At the HSE06 on r2SCAN geometries level, an H atom (of a hydroxyl; nearest O at 0.994 and 1.72 Å; its O has Ga at 1.87 Å (which has 5 O), In at 2.16 Å (6 O)) at interstitial H (charge -1; as a hydroxyl; nearest metals Ga at 2.4 Å, In at 2.6 Å, Ga at 2.8 Å, In at 3.0 Å and In at 3.1 Å) in amorphous In-Ga oxide (In:Ga = 2:1) (remark: such values missed their lab check, which had only other elements; a learned potential made the glass; metals trap two of the electrons, and in HSE06 such forms are almost never as stable as charge +1) shows a ²H quadrupolar coupling constant (C_Q) of 0.206 MHz and an electric-field-gradient (EFG) asymmetry η of 0.07. At the LAK on r2SCAN geometries level, an H atom (neighbours Ga at 1.54 Å (which has 3 O); nearest O at 2.56 and 2.71 Å) at interstitial H (charge -1; as H on metal; nearest metals Ga at 1.5 Å, Ga at 2.7 Å, Ga at 2.8 Å, Ga at 3.2 Å and Zn at 3.4 Å) in amorphous Ga-Zn oxide (Ga:Zn = 5:1) (remark: such values missed their lab check, which had only other elements; a learned potential made the glass; usually not the lowest form at this charge) shows a ²H quadrupolar coupling constant (C_Q) of 0.082 MHz and an electric-field-gradient (EFG) asymmetry η of 0.03. At the r2SCAN level, an H atom (of a hydroxyl; nearest O at 0.979 and 2.71 Å; its O has In at 2.18 Å (which has 4 O), In at 2.32 Å (6 O), In at 2.32 Å (6 O)) at interstitial H (charge -1; as a hydroxyl; nearest metals In at 2.4 Å, In at 2.7 Å, In at 2.8 Å, In at 2.8 Å and Zn at 3.2 Å) in amorphous ternary oxide containing indium and zinc in a mole ratio of 5 to 1 (remark: such values missed their lab check, which had only other elements; a learned potential made the glass; it may ionize in a larger cell; metals trap two of the electrons, and in HSE06 such forms are almost never as stable as charge +1; includes a lasting rearrangement of the glass) shows a ²H quadrupolar coupling constant (C_Q) of 0.264 MHz and an electric-field-gradient (EFG) asymmetry η of 0.02. At the LAK on r2SCAN geometries level, an H atom (of a hydroxyl; nearest O at 0.970 and 2.41 Å; its O has In at 2.21 Å (which has 6 O), In at 2.30 Å (5 O), In at 2.37 Å (6 O)) at interstitial H (charge +1; as a hydroxyl; nearest metals In at 2.6 Å, In at 2.6 Å, In at 2.9 Å, In at 3.4 Å and In at 3.5 Å) in amorphous In-Zn oxide (In:Zn = 2:1) (remark: such values missed their lab check, which had only other elements; a learned potential made the glass) shows a ²H quadrupolar coupling constant (C_Q) of 0.291 MHz and an electric-field-gradient (EFG) asymmetry η of 0.07.